Q: What does HSE06 + one-dimensional multiphonon theory give for Ge on Al's site in alpha-Al2O3 (R-3c) (net spin 1 μB at charge 0 and 0 μB at charge -1) (remark: one charge is never the lowest (negative U); such values missed their lab check badly, and real capture can be far faster)?
A: The direct NMP electron capture cross section, 300 K, charge state 0 is 1e-15 cm², the direct NMP electron capture cross section, 150 K, charge state 0 is 9.1e-16 cm², the direct NMP electron capture cross section, 450 K, charge state 0 is 1.5e-15 cm², the direct multiphonon electron capture coefficient at 300 K for the defect in charge state 0 is 2e-08 cm³/s and the thermal activation energy of σn near 300 K, electron capture at q = 0 is 0.02 eV.

Q: What does harmonic transition-state theory on rev-vdW-DF2 give for the reaction IrCp(CO)2* → Ir(CO)2* + (Cp)* on Ir(111) precovered with 5.6 CO per nm² (1.61 nm² surface supercell) (remark: this method missed its lab check on clean surfaces' barriers; an adsorbate's ring lies on the surface, and has nearly left its metal; may be too fast, as any rise to the separated fragments isn't counted)?
A: The log10 kf(200 °C) in s⁻¹ is 7.6, the log10 kf(300 °C) in s⁻¹ is 8.6 and the log10 kf(400 °C) in s⁻¹ is 9.2.

Task: estimate the r²SCAN + T-matrix result for an Al substitutional on Si in β-trisilicon tetranitride (neutral charge state with 1 unpaired electron) (remark: not checked against measurements; leaves out scattering by the defect's spin or reorientation; this method makes the pure crystal's conductivity far too high; sensitive to a small gap between the defect's levels).
Answer: frequency of the lowest phonon-scattering resonance, sharp or broad, determined from scattering phase shifts 10 THz

Task: estimate the RPBE on r²SCAN geometries result for dissolved Ru in Ni2Si (Pnma) (rich limits set by the pure elements or spontaneous vacancies, ignoring other compounds) (remark: not checked against measurements).
Answer: Ni-rich equilibrium activation enthalpy of interstitial diffusion, with its most stable site as the zero of energy 4.38 eV and Si-rich equilibrium activation enthalpy of interstitial diffusion, with its most stable site as the zero of energy 5.15 eV

Q: What does PBEsol give for the band of the Mo-O stretch of O bonded to Ga and Mo (mixed with the Ga-O stretch of O bonded to Ga and Mo; bend of OH bonded to two Zn; one mode per cell) at the reacting site before the step O-H* + O-MoO2Cl* → (O)2MoO2* + HCl (earlier: MoO2Cl2 binds at O-H and loses Cl as HCl) on amorphous InGaZnO₄ slab bearing 6.9 OH per square nanometer of surface (1.2 nm² supercell) (remark: such values missed their lab check in r2SCAN+rVV10; one small patch, and a learned potential made the glass)?
A: The vibrational frequency in the harmonic approximation is 824 cm-1.

Q: What does PBEsol on r²SCAN geometries give for an Ga atom dissolved interstitially in amorphous HfO₂ (q = +2, midgap Fermi level, mean over the most stable site in each supercell) (remark: not checked against measurements; a learned potential made the glass; charge or spin leaves the guest in some cells)?
A: The dissolution energy relative to bulk Ga is 0.49 eV and the dissolution energy with respect to a free Ga atom is -2.58 eV.

Q: What does RPBE//rev-vdW-DF2 give for the reaction SiH(CH3)3* → Si(CH3)3* + H* on Mo(110) precovered with 2.3 (Cp) per nm² (1.75 nm² cell) (remark: any barrier to entering the layer is left out)?
A: The transition-state energy referenced to the vapour-phase reactant is 0.85 eV.

Q: What does r²SCAN+rVV10 give for a tetragonal P4mm KNbO₃(001) ferroelectric capacitor with V(001) electrodes under short-circuit boundary conditions (16 cation planes thick, ending in NbO2 below and KO above, bcc V strained to fit the film, abrupt single-domain model, polarized away from the top interface, reached by spontaneous reversal from the opposite polarity, planes counted from the interface that the polarization points away from) (remark: not checked against measurements; the electrode is strained by up to 5.8%)?
A: The out-of-plane polar shift between the cation and anion sublattices at cation layer 1 is 0.46 Å, the out-of-plane polar shift between the cation and anion sublattices at cation layer 2 is 0.19 Å, the out-of-plane polar shift between the cation and anion sublattices at cation layer 3 is 0.16 Å, the out-of-plane polar shift between the cation and anion sublattices at cation layer 4 is 0.19 Å, the out-of-plane polar shift between the cation and anion sublattices at cation layer 5 is 0.13 Å and the out-of-plane polar shift between the cation and anion sublattices at cation layer 6 is 0.18 Å.

Task: estimate the DD-PBE0 result for interstitial hydrogen in amorphous indium hafnium zinc oxide (In:Hf:Zn = 3:1:2) (N = 145 atoms, sample 1) (remark: a learned potential made the glass; the activation energy is too high, to judge by measurements on In-Ga-Zn oxides).
Answer: activation energy for long-range migration out of the deepest trap site, charge +1 1.16 eV

Q: What does r²SCAN+rVV10 give for a Mn substitutional on As in monoclinic diarsenic triselenide (C2/m) (4i lattice site, nearest-neighbour shell of 6 Se atoms, mean separation 2.68 Å) (remark: this charge state isn't settled)?
A: The r_min(Mn–Se), charge state q = +1 is 2.47 Å, the displacement of Mn from the lattice site in charge state +1 is 0.13 Å, the r_min(Mn–Se), charge state q = 0 is 2.49 Å, the displacement of Mn from the lattice site in charge state 0 is 0.13 Å, the r_min(Mn–Se), charge state q = -1 is 2.63 Å and the displacement of Mn from the lattice site in charge state -1 is 0.09 Å.

Task: estimate the PBEsol result for rhombohedral germanium(II) telluride (R3m) (polar rhombohedral structure, [10-1-1] uniaxial tension, remaining stresses fully relaxed) (remark: not checked against measurements; the functionals may not fail in the same way).
Answer: critical engineering strain εc at peak tensile stress 12.5 %

Task: estimate the r²SCAN+rVV10 result for polar Pca2₁ Hf₀.₅Zr₀.₅O₂ containing Sr on 3.12% of cation sites together with compensating O-site vacancies on 1.56% of O sites (Zr₁₆Hf₁₅SrO₆₃ SQS supercell, one configuration, matched to the polar phase's (001) plane at +1% biaxial strain, own lowest-energy orientation).
Answer: effective coordination number around Sr 6.3, mean bond distance of Sr to its bonded neighbours 2.446 Å, effective coordination number around Hf 6.6, mean bond distance of Hf to its bonded neighbours 2.131 Å, effective coordination number around Zr 6.6 and mean bond distance of Zr to its bonded neighbours 2.146 Å

Task: estimate the r²SCAN+rVV10 result for the reaction PH3(g) → PH2* + H* (dissociative adsorption; PH2 goes to the Al atom and H to the N atom) at two bonded surface atoms (bare Al and bare N) on clean (11-20) AlN (1.07 nm² surface cell) (remark: its k-points omit Γ, so the gap may be too wide).
Answer: highest occupied orbital energy E_HOMO of the unreacted slab (vacuum level at zero) -6.06 eV and E_LUMO of the slab vs. vacuum (before the step) -2.03 eV

Task: estimate the r²SCAN on HSE06 geometries result for a Cl substitutional on O in bixbyite yttrium sesquioxide (charge -1, spin 1, about C1 symmetry, nucleus: Y with 5 O at 2.17 to 2.38 Å and 1 Cl at 2.64 Å, 3.96 Å from the atom with the most spin).
Answer: ∫(ρ↑ − ρ↓) dV over the atom's Voronoi cell 0.246 electrons

Task: estimate the HSE06 on r²SCAN geometries result for a Ga atom (bonded to 4 O; 3.87 Å from the defect) at interstitial H (charge -1; as H on metal; nearest metals Ga at 1.6 Å, Ga at 1.9 Å, Ga at 2.9 Å, Ga at 3.0 Å and Ga at 3.4 Å) in amorphous Ga₂O₃ (remark: such values missed their lab check; a learned potential made the glass; usually not the lowest form at this charge; includes a lasting rearrangement of the glass).
Answer: gallium-71 quadrupolar coupling C_Q -14.8 MHz

Q: What does r²SCAN ΔSCF on r²SCAN+rVV10 geometries give for an O atom (bonded to O, and to 2 Cu of the surface) of intact adsorbed HO2 on clean Cu(111) surface (coverage = 1.14/nm2) (remark: at best metastable, as a reacted form is lower)?
A: The O 1s binding energy (referenced to the Fermi level, calibrated to one measured line) is 530.73 eV.